First-principles data

4H-SiC [P6$_3$mc], phosphorus–vacancy complex (P$_{Si}$–V$_{C}$), cubic-like C and Si lattice sites, q = +1: m$_{tot}$ = 0 μ_B, q = 0: m$_{tot}$ = 1 μ_B, metastable geometry used for q = +1 by hybrid DFT (HSE06) (remark: such values missed their lab check) => emission FWHM at 0 K for hole capture in charge state 0 0.37 eV
baddeleyite (ZrO$_2$), substitutional arsenic impurity at the oxygen site, 3-coordinate O site, mean O–Zr bond length 2.09 Å, spin-only moments 0 μB (charge +3) and 1 μB (charge +2), charge +3 in a higher-lying local minimum by HISS (remark: it has rearranged away from the named sites; one charge is never the lowest (negative U); such values missed their lab check) => PL FWHM (0 K, electron capture, initial charge +3) 0.44 eV
α-Al2O3 [R-3c], Ga on Al's site next to a vacancy of O, net spin 1 μB at charge -1 and 0 μB at charge -2 by DFT (r2SCAN) (remark: a lower electronic state was found; such values missed their lab check) => emission FWHM at 0 K for hole capture in charge state -2 0.63 eV
ordered Hf$_{0.5}$Zr$_{0.5}$O$_2$ [Pc], nitrogen interstitial, spin magnetic moments of 0 and 1 μB in charge states -1 and -2, respectively by HISS (remark: one charge is never the lowest (negative U); the host also self-traps holes; such values missed their lab check) => emission FWHM at 0 K for hole capture in charge state -2 0.75 eV
wurtzite AlN [P6$_3$mc], scandium–vacancy complex (Sc$_{Al}$–V$_{Al}$), N↑ − N↓ equivalent to 1 μB at q = -2 and 0 μB at q = -3, higher-lying local minimum at q = -2 by hybrid DFT (HSE06) (remark: such values missed their lab check) => PL FWHM (0 K, electron capture, initial charge -2) 0.54 eV
sinoite (Si$_2$N$_2$O), substitutional manganese impurity at the silicon site, spin magnetic moments of 3 and 4 μB in charge states 0 and -1, respectively by DD-r2SCAN (remark: such values missed their lab check) => PL FWHM (0 K, electron capture, initial charge 0) 0.67 eV, emission FWHM at 0 K for hole capture in charge state -1 0.58 eV
monoclinic HfO2 [P21/c], Si on Hf's site next to W on Hf's site, net spin 1 μB at charge +1 and 2 μB at charge 0, in a metastable form at charge 0 by HISS (remark: the host also self-traps holes; such values missed their lab check) => emission FWHM at 0 K for hole capture in charge state 0 0.56 eV
zinc-blende GaP [F-43m], Mn on Ga's site, net spin 4 μB at charge 0 and 5 μB at charge -1 by hybrid DFT (HSE06) (remark: such values missed their lab check) => PL FWHM (0 K, electron capture, initial charge 0) 0.13 eV, emission FWHM at 0 K for hole capture in charge state -1 0.11 eV
cubic In$_2$O$_3$, substitutional arsenic impurity at the oxygen site, spin magnetic moments of 1 and 0 μB in charge states +2 and +1, respectively by hybrid DFT (HSE06) (remark: it has rearranged away from the named sites; one charge is never the lowest (negative U); the host also self-traps holes; such values missed their lab check) => emission FWHM at 0 K for hole capture in charge state +1 0.39 eV
hexagonal La2O3 [P-3m1], Sb on La's site, net spin 1 μB at charge +1 and 0 μB at charge 0 by HISS (remark: one charge is never the lowest (negative U); such values missed their lab check) => PL FWHM (0 K, electron capture, initial charge +1) 0.57 eV
zinc-blende GaAs [F-43m], Sb on Ga's site, net spin 0 μB at charge +2 and 1 μB at charge +1 by hybrid DFT (HSE06) (remark: such values missed their lab check) => PL FWHM (0 K, electron capture, initial charge +2) 0.14 eV, emission FWHM at 0 K for hole capture in charge state +1 0.14 eV
rutile GeO2 [P42/mnm], Pt on Ge's site, net spin 1 μB at charge +1 and 0 μB at charge 0 by hybrid DFT (HSE06) (remark: such values missed their lab check) => PL FWHM (0 K, electron capture, initial charge +1) 0.57 eV